| formula | system | method | remark | Eb/n relative to isolated adatoms (positive = attractive) [eV] | adatom detachment energy (one atom, final state an isolated adatom) [eV] | energy per metal atom referenced to the bulk phase of the metal [eV] | Eb/n relative to isolated gas-phase atoms (positive = bound) [eV] |
|---|---|---|---|---|---|---|---|
| a 2-atom Ag cluster on θ-TaN(0001), with a full layer of NH in the places of the next N | lowest form found, unreacted with the surface | PBEsol | the same calculation in r2SCAN+rVV10 missed its lab check; an idealized termination | 0.81 | 1.62 | 1.77 | 1.32 |